Calculated properties

formula	case	method	remark	log₁₀ of the uptake selectivity ratio, TiN(100) over SiO2, at 150 °C
adsorbate-free TiN(100) paired with non-crystalline SiO2 bearing 4.1 OH per square nanometre	initial uptake of tricarbonyl(trimethylenemethane)ruthenium after the inhibitor 1,2,4-triazole (100 Pa; a layer with a one-molecule gap in each cell wherever it stays), precursor at 10 Pa	transition-state theory on rev-vdW-DF2//r²SCAN+rVV10 (no better than guessing on published processes)	this method missed its lab check on sticking probabilities; first steps on ideal surfaces, not a film's selectivity; one patch of a glass that a learned potential made; the reference surface relaxed to a lower form; the slab has a lower form; this approach missed its lab check on selectivity; uptake on TiN(100) may be too low	-7.3